Crystal; Space group; System; Method; Remark; Electron affinity χ [eV]; experiment
cotunnite strontium difluoride(001) surface; -; 11.1 Å thick film; PBEsol; -; 1.04; -
rutile-type silicon dioxide(110) surface; -; 14.8 Å thick film; HSE06@PBE; -; 3.26; SiO2 (amorphous): electron affinity 0.9 eV (298 K)
SnGe₂O₆(001) surface; C2/c; 5.3 Å thick film; PBE+D3(BJ); -; 5.72; -
ordered Sn₀.₅Si₀.₅O₂(010) surface; Cmmm; 12.9 Å thick film; PBEsol; -; 5.82; -
indium scandium sulfide InScS₃; P6₃/mmc; (101̄0) slab, 7.2 Å thick film; rev-vdW-DF2; -; 5.34; -
chalcostibite copper antimony disulphide(100) surface; Pnma; 15.0 Å thick film; PBEsol; -; 4.88; CuSbS2 (Pnma): electron affinity 3.43 eV (XPS)
BaTe₃ (barium tritelluride); P4̄2₁m; (100) slab, 4.0 Å thick film; PBEsol; -; 3.73; -
BiInPBr; -; two-dimensional (2D) nanosheet, at an in-plane biaxial strain of +2%; HSE06; doubtful; 4.57; -
HfGeO4; I41/a; (001) surface, 10.6 Å film; PBE; -; 3.98; -
cesium palladium carbide Cs₂PdC₂; P3̄m1; (112̄0) slab, 5.8 Å thick film; HSE06; -; 0.79; -
indium gallium sulfide InGaS₃; C2/m; (001) slab, 7.0 Å thick film; r2SCAN; doubtful: a label or description may not fit the structure that was computed; 4.02; -
SnGeO4; P-421m; (100) surface, 6.9 Å film; PBE; -; 6.16; -